Calculated properties

When the gas-phase ligand exchange TiHCpCl2 + BH3 → TiH2CpCl + BH2Cl is calculated with collision-limit rate theory on ωB97M-V//ωB97X-D3(BJ) (remark: not checked against measurements; no saddle was found, and the real rate may be far lower; the pair may be trapped as a complex), the log10 per-collision reaction probability (upper bound, 100 °C, high-pressure limit) is -11.3, the log10 per-collision reaction probability (upper bound, 200 °C, high-pressure limit) is -8.7, the log10 per-collision reaction probability (upper bound, 300 °C, high-pressure limit) is -7.0 and the log10 per-collision reaction probability (upper bound, 400 °C, high-pressure limit) is -5.9.
When the gas-phase reaction SiH2I2 + HN(CH3)2 → SiH2IN(CH3)2 + HI is calculated with collision-limit rate theory on ωB97M-V//ωB97X-D3(BJ) (remark: this method missed its lab check on rates; no saddle was found, and the real rate may be far lower), the log10 per-collision reaction probability (upper bound, 100 °C, high-pressure limit) is -1.5, the log10 per-collision reaction probability (upper bound, 200 °C, high-pressure limit) is -1.4, the log10 per-collision reaction probability (upper bound, 300 °C, high-pressure limit) is -1.4 and the log10 per-collision reaction probability (upper bound, 400 °C, high-pressure limit) is -1.4.